Compound & Case & Functional & Remark & La dopant solution energy vs. hexagonal La2O3 and HF taken in and monoclinic ZrO2 and H2O expelled [eV per La] \\
\hline
freestanding (001)-oriented ZrO2 thin film 6 cation layers thick, cut from the ferroelectric orthorhombic Pca2_1 phase & Ps ∥ c, 1×2, 2 OH⁻ added on the face the polarization points toward and 2 H⁺ on the opposite face, 1 La for Zr with 1 F for O per 53 Å² cell, dopants in the first cation layer at the face the polarization points toward & PBEsol on r2SCAN+rVV10 geometries & not checked against measurements & -2.047 \\